First-principles data

Within HSE06, N-decorated O vacancy near the interface of amorphous HfO2 on amorphous InGaZn4O7 (z = 0.6 Å into amorphous InGaZn4O7, with z = 0 at interface 1) (remark: one site in one model; a metastable level; the glass itself may hold the carrier; this method missed its lab check) is found to have a transition level above valence band of amorphous InGaZn4O7 (+1/0) of 1.80 eV and a transition level above valence band of amorphous InGaZn4O7 (0/-1) of 1.63 eV.
Within TASK, a-Al2O3/a-InGaZn4O7 interface with a nearby oxygen vacancy (0.7 Å deep in the a-Al2O3 layer measured from interface 1, bonded to 2 Al and 1 Zn) (remark: one site in one model; one charge is only metastable; includes a wider rearrangement of the stack; not converged with the cell's size; a lower structure may be missing; the same calculation in HSE06 missed its lab check) is found to have a transition level above valence band of amorphous InGaZn4O7 (+2/+1) of 3.06 eV and a transition level above valence band of amorphous InGaZn4O7 (+2/0) of 2.41 eV.